DFT results

Crystal  Space group  Case  Method  n-type Seebeck coefficient S (n = 10²⁰ cm⁻³, T = 300 K, scattering rate ∝ DOS) [μV/K]  p-type Seebeck coefficient S (10²⁰ cm⁻³, 300 K, DOS-proportional scattering) [μV/K]
Sb2SeCl  R-3m  temperature: 300, doping: 20  scattering in proportion to the density of states in r2SCAN with spin-orbit coupling  -53  19
zinc-blende HgSe  F-43m, #216  temperature: 300, doping: 20  scattering in proportion to the density of states in r2SCAN with spin-orbit coupling  -3  26
alpha-NaFeO2-type KBiSe2  -  temperature: 300, doping: 20  scattering in proportion to the density of states in r2SCAN with spin-orbit coupling  -17  354
Ce1 Li4 Sn2  R-3m, #166  temperature: 300, doping: 20  scattering in proportion to the density of states in LDA with spin-orbit coupling  285  217
H2 Sr1  P4/nmm, #129  temperature: 300, doping: 20  scattering in proportion to the density of states in r2SCAN with spin-orbit coupling  -108  114
Au1 Cl1 Se2  Cmcm, #63  temperature: 300, doping: 20  scattering in proportion to the density of states in r2SCAN with spin-orbit coupling  8  47
SrCuN  P42/mmc  temperature: 300, doping: 20  scattering in proportion to the density of states in r2SCAN with spin-orbit coupling  -10  -125
Au1 Ca1 Sb1  F-43m, #216  temperature: 300, doping: 20  scattering in proportion to the density of states in r2SCAN with spin-orbit coupling  72  7
Cu1 Te1 Tl1  Pnma, #62  temperature: 300, doping: 20  scattering in proportion to the density of states in r2SCAN with spin-orbit coupling  -4  52
TbTaRu2  Fm-3m  temperature: 300, doping: 20  scattering in proportion to the density of states in r2SCAN with spin-orbit coupling  -5  -2
Bi2 Li3 Y1  P-3m1, #164  temperature: 300, doping: 20  scattering in proportion to the density of states in r2SCAN with spin-orbit coupling  28  62